First-principles data

rev-vdW-DF2 gives cyclo[C(CH3)(SiI)CHCHCHCH] in the adsorbed state on the (210) facet of HfSi terminated by silicon (Miller indices for b < c < a) (remark: some starts fell apart, so it may be short-lived) a shortest bond from adsorbate Si to surface Si of 2.35 angstrom, a minimum adsorbate–surface Si–Hf distance of 2.59 angstrom, a minimum adsorbate–surface I–Hf distance of 2.93 angstrom, a minimum adsorbate–surface C–Hf distance of 2.74 angstrom, a largest C-C bond length inside the adsorbate of 1.53 angstrom and a C–Si bond distance in the adsorbate of 1.99 angstrom. rev-vdW-DF2 gives SiCl adsorbed on Si-terminated tetragonal WSi2(112) precovered with 14.5 Si per nm² (1.24 nm² cell) (remark: the surface itself rearranges; the layer rearranges into a lower form than its reference; the search may have missed a lower arrangement of the layer) a shortest bond from adsorbate Si to surface Si of 2.30 angstrom and a Si–Cl bond distance in the adsorbate of 2.09 angstrom. rev-vdW-DF2 gives the SiHCl–TiSi2(131) adsorption system (Strukturbericht C54 substrate, Si/Ti termination, Miller indices in the a < b < c setting) a shortest bond from adsorbate Si to surface Si of 2.35 angstrom, a minimum adsorbate–surface Si–Ti distance of 2.65 angstrom, a minimum adsorbate–surface Cl–Ti distance of 2.50 angstrom, a Si–H bond distance in the adsorbate of 1.59 angstrom and a Si–Cl bond distance in the adsorbate of 2.32 angstrom. rev-vdW-DF2 gives SiH3_ad on the mixed Co–Si termination of CoSi(100) already covered by Si adatoms at an areal density of 13.7 nm⁻² (1.17 nm² surface supercell) a shortest bond from adsorbate Si to surface Si of 2.35 angstrom and a Si–H bond distance in the adsorbate of 1.49 angstrom.